First-principles data

formula, space group, case, functional, result, expt.
Ag2SrTe2, No. 164, -, MS2, mean atomic volume 28.4 Å3/atom, -
1T-HfSe2, No. 164, uniaxial strain ε = -1.6% along [11-20], HSE06+D3(BJ), calculated Eg 0.68 eV, "unstrained HfSe2 (CdI2 type, P-3m1): band gap = 1.13 eV (indirect, optical absorption)"
AlGa3In2Sb6, No. 25, -, optB88-vdW, calculated Eg 0.00 eV, -
AlO6Sr2Zr, No. 225, -, HSE, mean atomic volume 12.4 Å3/atom, -
Y2CN2O2, P-3m1, +3% biaxial strain in the (0001) plane, DD-RSH-CAM, calculated Eg 5.97 eV, -
AsBBaPt2, No. 107, -, r²SCAN-L, formation energy from the elements -0.54 eV per atom, -
Al2Sc3Zn, No. 123, "(110)-plane biaxial strain: +3%, cell clamped out of plane", HSE, frequency of the lowest Γ-point optical mode (negative values denote imaginary frequencies) 110.3 cm-1, -
Ba3As6N8O6, P-3, -, GGA-PBEsol, incompressibility 70 GPa, -